{"compound": "VMo3SSe7", "space_group": "P3m1", "method": "r2SCAN meta-GGA", "remark": "doubtful: it includes the strain energy of another functional's geometry", "formation energy from the elements [eV per atom]": -0.78}
{"compound": "Sr2RhH5", "space_group": "I4mm", "method": "RPA@r2SCAN", "formation energy from the elements [eV per atom]": -0.59}
{"compound": "NiPtSr2O6", "space_group": "R-3, #148", "method": "mBEEF", "remark": "doubtful: it includes the strain energy of another functional's geometry", "formation energy from the elements [eV per atom]": -1.71}
{"compound": "Co2SrSiGe", "space_group": "I4mm, #107", "method": "DFT-LDA", "remark": "doubtful: it includes the strain energy of another functional's geometry", "formation energy from the elements [eV per atom]": -0.59}
{"compound": "Al3Ni2", "space_group": "I4/mmm, #139", "method": "rMS-RPBEl", "formation energy from the elements [eV per atom]": -0.54, "lab value": "Al3Ni2 (hexagonal, P-3m1): formation enthalpy -282.4 kJ/mol (298 K)"}
{"compound": "Ga3InAsSb3", "space_group": "Amm2, #38", "method": "PET-OMat-S (machine-learned potential)", "formation energy from the elements [eV per atom]": -0.16}
{"compound": "Pt6CdAl", "space_group": "P4/mmm", "method": "DFT-LDA", "remark": "doubtful: it includes the strain energy of another functional's geometry", "formation energy from the elements [eV per atom]": -0.43}
{"compound": "C6H10INO2", "space_group": "P-1, #2", "method": "r2SCAN+D3(BJ)", "formation energy from the elements [eV per atom]": -0.36}
{"compound": "SnFeLaPbO6", "space_group": "Pc, #7", "method": "r2SCAN+rVV10", "remark": "not the ground state", "formation energy from the elements [eV per atom]": -2.22}
{"compound": "LaAuSbBi", "space_group": "Pmm2, #25", "method": "PET-OMAD-S (machine-learned potential)", "formation energy from the elements [eV per atom]": -0.71}
{"compound": "Zn10PdNi", "space_group": "Imm2, #44", "method": "HSE06 hybrid DFT", "remark": "doubtful: it includes the strain energy of another functional's geometry", "formation energy from the elements [eV per atom]": -0.20}
{"compound": "MgBaAsF", "space_group": "P4/nmm, #129", "method": "DFT (PBEsol)", "formation energy from the elements [eV per atom]": -2.10}
{"compound": "PtNiRuTa", "space_group": "Pmmm, #47", "method": "RPA@r2SCAN", "formation energy from the elements [eV per atom]": -0.49}
{"compound": "Al2Ni2PtCu", "space_group": "Amm2, #38", "method": "r2SCAN+rVV10", "formation energy from the elements [eV per atom]": -0.51}
{"compound": "In2CaPo4", "space_group": "I422, #97", "method": "DFT (PBEsol)", "formation energy from the elements [eV per atom]": -0.44}
{"compound": "SnTi2", "space_group": "P63/mmc, #194", "method": "DFT-LDA", "formation energy from the elements [eV per atom]": -0.41}